Calculated properties

Formula & Symmetry & System & Method & Remark & Result \\
\hline
alpha-Al2O3 & R-3c & Ga–Y complex (Ga_Al–Y_Al), most stable configuration of each charge state & r²SCAN & the supercell may bias an open shell's anisotropy; not checked against measurements & minimum eigenvalue of the elastic dipole tensor P(q = +1), electron chemical potential at the VBM (positive for a defect that expands the host) 25.1 eV; middle of the three eigenvalues of the elastic dipole P, charge state q = +1, Fermi level pinned at the VBM, P > 0 for expansion 26.0 eV; maximum eigenvalue of the elastic dipole tensor Pij for q = +1 and EF = E_VBM (positive = expansive) 29.5 eV \\
SiH3CH3 adsorbed on the Si-terminated (10-12) face of TaSi2 after preadsorption of 3.9 N(CH3)2 species per nm² & - & slab cell with a surface area of 1.53 nm² & RPBE//rev-vdW-DF2 & a rough estimate, and no saddle & penetration barrier through the adlayer, relative to the gas-phase molecule 1.27 eV \\
α-cristobalite SiO2(101) with 4.9 single silanols per nm² & - & reaction O-H* + O-Sn(NMe2)3* → (O)2Sn(NMe2)2* + HNMe2 (later ligand exchange; following O-H* + Sn(NMe2)4 → O-Sn(NMe2)3* + HNMe2; the grafted Sn is bonded to one O of the surface), 1.63 nm² cell & r2SCAN+rVV10 & the saddle covers only a later part of the step & calculated energy gap of the thin slab including surface states at the reaction's saddle point 2.89 eV \\
elementary step CHCCH(CH)O* + * → CHCHO* + CHC* on Rh(100) & - & - & rev-vdW-DF2 & not checked against measurements & reaction energy with each species adsorbed separately -0.88 eV \\
HfO2 on (0001)-oriented GaN & - & Hf atom (bonded to 5 O at 1.90 to 2.23 Å and 1 Ga at 2.96 Å; 1.9 Å from the defect's centre; 1.9 Å into the amorphous HfO2 from the interface at the Ga face (0001) of GaN) at an O vacancy (charge 0; 2.5 Å into the amorphous HfO2 from the interface at the Ga face (0001) of GaN) in a stack & r2SCAN ΔSCF on HSE06 geometries & atoms' shifts narrowly missed their lab check; one small model of the interface; atoms move off their sites; the frozen core made Hf's shifts 21% too large in test molecules & Hf 4f binding energy shift relative to the average inside the defect-free amorphous HfO2 -0.38 eV \\
a-GaZnO (Ga:Zn = 5:1) & - & O atom (neighbours Ga at 1.82 Å (which has 4 O), Ga at 1.85 Å (4 O), Zn at 2.08 Å (4 O)), pristine, quenched model 7, 1 eV broadening, energies calibrated against the measured ZnO peak & r2SCAN with half a core hole & such values missed their lab check; a learned potential made the glass & rising-edge energy at 0.25 Mb in the O K-edge absorption spectrum 532.78 eV; normalized first moment of the O K-edge XAS spectrum over 528–548 eV 538.82 eV; position of the 1st of 2 absorption peaks at the O K edge 536.7 eV; O K-edge absorption peak energy (2nd of 2 peaks) 544.2 eV \\
Ni3Si & Pm-3m & Al migration by the vacancy mechanism, on Ni's site, paired with a vacancy of Ni & r²SCAN & - & Bader atomic charge of aluminum in the transition-state configuration 2.14 e; μ(Al) at the transition state 0 μB; saddle-point relaxation volume 2.3 Å³; closest Al-Ni contact in the saddle-point configuration 2.31 angstrom; closest Al-Si contact in the saddle-point configuration 2.59 angstrom \\
NH2/H-terminated Si(100)-(2×1) (one of each per dimer, all NH2 on the same side of the dimer row) & - & band of the torsion of CH3 bonded to C (mixed with the motion of the slab's own bonds; one mode per cell) at the reacting site after the step N-H* + Hf(NEtMe)4 → N-Hf(NEtMe)3* + HNEtMe, 1.2 nm² per periodic cell & rev-vdW-DF2 & the product may have lower forms; less sure, as it couples to atoms that were held & harmonic vibrational frequency 301 1/cm \\
SiBr2N(CH3)2* → N(CH3)2* + SiBr2* on the Si-terminated HfSi(210) surface (b < c < a) & - & - & harmonic transition-state theory on r2SCAN+rVV10//rev-vdW-DF2 & the same calculation in rev-vdW-DF2 missed its lab check on barriers; a bond is so stretched that an adsorbate may be little more than its pieces; the barrier may be far too high, as the path may not begin at the reactant's lowest pose & log10 kf(200 °C) in s⁻¹ 1.2; log10 kf(300 °C) in s⁻¹ 3.3; log10 kf(400 °C) in s⁻¹ 4.8 \\
baddeleyite-type HfO2 & - & Mg–Nb complex (Mg_Hf–Nb_Hf), charge -1, atom: O with 1 Nb at 1.87 Å, 1 Hf at 2.08 Å and 1 Mg at 2.27 Å, 1.9 Å from the defect & r²SCAN & - & QTAIM atomic charge of O in the ground state -1.20 e; change in O Bader charge relative to the perfect crystal 0.09 e \\
zinc-blende CdTe & F-43m & H–H complex (H_i–H_i), charge 0, D2d symmetry, local vibrational mode: the highest of 5, mainly a stretch of H-H & RPBE at r2SCAN's lattice & - & harmonic wavenumber for a supercell of 64 lattice sites with single-k-point sampling 4213 1/cm \\
a-GaZnO (Ga:Zn = 1:1) & - & O atom (neighbours Ga at 1.85 Å (which has 4 O), Ga at 1.92 Å (4 O), Ga at 2.01 Å (5 O), Zn at 2.22 Å (4 O); 2.58 Å from the defect) at an O vacancy (charge +2; the missing O was bonded to 1 Ga and 3 Zn; nearest metals Ga at 2.1 Å, Zn at 2.2 Å, Zn at 2.2 Å, Zn at 2.2 Å and Ga at 3.0 Å), 1 eV broadening, energies calibrated against the measured ZnO peak & r2SCAN with a full core hole & not checked against measurements; a learned potential made the glass; includes a lasting rearrangement of the glass & O K-edge absorption cross section at the 1st of 3 peaks 1.41 Mb; X-ray absorption cross-section σ at the 2nd of 3 O K-edge peaks 0.83 Mb; maximum cross-section of the 3rd of 3 peaks in the O K-edge absorption spectrum 1.01 Mb \\